DFT results

* bare Cu(111), ordered monolayer of the sulfonic acid C4H10O3S (R-SO3H → RSO3* + ½ H2, R = butyl), 5.21 molecules per nm², 2 per cell: rev-vdW-DF2 (remark: this kind of calculation missed its lab check; such tilts were far too large) average chain tilt angle with respect to the surface normal 27 °